Compound, Symmetry, System, Method, Electronic density of states near the Fermi level (within about 0.4 eV) [states/eV per atom]
B1 ZrN, -, "O dopant on a N site, substitution level 1/16", LDA, 0.316
CdSnSb2, R3m, "S dopant on a Sb site (next to 1 Cd and 3 Sn), substitution level 1/14", PBE, 0.324
Ru2Pt, Immm, "neutral antisite Ru on the Pt sublattice, supercell of 27 atoms", r²SCAN, 0.877
SrScIr4, F-43m, "neutral Ir-on-Sc antisite, 24-atom cell", PBE, 0.885